Calculations on triclinic GdKO48V16Zn6 (P1) with r2SCAN yield a formation energy of -2.41 eV per atom.
With r2SCAN, we obtain for cubic AlCd2Cu3 (P4132) a formation energy of -0.10 eV per atom.
Calculations on BiHf7Si7BO32 (Pmm2) with r2SCAN+rVV10 yield a formation energy of -3.27 eV per atom.
Calculations on Heusler HfPd2Sn (Fm-3m) with r2SCAN yield a formation energy of -0.71 eV per atom.
Calculations on tetragonal Cu3Ir (I4/mmm) with r2SCAN yield a formation energy of 0.14 eV per atom.
With r2SCAN, we obtain for Sc2MoO6 (P321) a formation energy of -3.07 eV per atom.
Calculations on YTh2GeSi4 (Amm2) with HSE06 yield a formation energy of -0.69 eV per atom.
With r2SCAN0, we obtain for monoclinic CrF32Sr3Y8 (Cm) a formation energy of -4.40 eV per atom.